Calculated properties

Ni3Ga2Sb (P6/mmm)
functional: DFT-LDA
cell volume per atom: 14.2 Å^3/atom

Ag2MgSeI2 (Cmc21)
functional: r2SCAN meta-GGA
cell volume per atom: 32.4 Å^3/atom

Ba7In4HfTa4O24 (R3m)
functional: r2SCAN meta-GGA
cell volume per atom: 14.2 Å^3/atom

Mn10AlSi9N20 (P1)
functional: r2SCAN meta-GGA
cell volume per atom: 10.6 Å^3/atom

Pt3In3Sn4 (Im-3m)
functional: r2SCAN meta-GGA
cell volume per atom: 21.8 Å^3/atom

In3O2(OH)4F (P21)
functional: HSE06+D3
cell volume per atom: 10.8 Å^3/atom

KBa5Po(BO3)3 (Iba2)
functional: HSE06 hybrid DFT
cell volume per atom: 19.0 Å^3/atom

LiAgHgSnS4 (I-4)
functional: r2SCAN meta-GGA
cell volume per atom: 23.8 Å^3/atom

Cu3Sc2GaO6 (P6322)
functional: r2SCAN meta-GGA
cell volume per atom: 12.1 Å^3/atom

GaVO4 (R-3)
functional: r²SCAN+rVV10
cell volume per atom: 12.3 Å^3/atom

Lu3Bi(BO3)4 (R3)
functional: r2SCAN meta-GGA
cell volume per atom: 12.0 Å^3/atom

CuHgBe2InTe5 (C2)
functional: HSE06 hybrid DFT
cell volume per atom: 27.8 Å^3/atom

MoCr2C2 (Pnma)
functional: r2SCAN meta-GGA
cell volume per atom: 9.6 Å^3/atom

Gd4LuSc3O12 (P-1)
functional: r2SCAN meta-GGA
cell volume per atom: 14.0 Å^3/atom

Cd3Zn7Al4Se15 (P1)
functional: r²SCANh
cell volume per atom: 24.6 Å^3/atom

K6TeS2 (Immm)
functional: HSE06 hybrid DFT
cell volume per atom: 37.7 Å^3/atom